First-principles data

Formula	Symmetry	System	Theory	Result
cubic Nb3Sb2Te5	I-43m	Sn-for-Sb substitution, 1 out of 8	PET-OMat-S+D3(BJ) (machine-learned potential)	energy of substitution 0.15 eV
trigonal Ti2N	P-31m	-	MACE-MPA-0 (machine-learned potential)	bulk modulus K 195 GPa